According to r2SCAN molecular dynamics, the Se recoil in tungsten diselenide (2H polytype, bonded to 3 W, 150-atom cell at 0 K, at r2SCAN+rVV10's lattice, kicked about 3° off the line of one of its bonds, towards that neighbour, 3° from pointing at a bonded neighbour, 46° from the c axis, on a line that passes 0.1 Å from the W atom 2.5 Å ahead, one trajectory after a recoil of 35.7 eV) has a potential energy over the perfect crystal's (at 6.09 fs) of 3.95 eV, a potential energy over the perfect crystal's (at 8.71 fs) of 10.27 eV, a potential energy over the perfect crystal's (at 13.79 fs) of 25.97 eV, a potential energy over the perfect crystal's (at 20.2 fs) of 12.29 eV, a potential energy over the perfect crystal's (at 27.2 fs) of 4.93 eV and a potential energy over the perfect crystal's (at 42.1 fs) of 9.19 eV.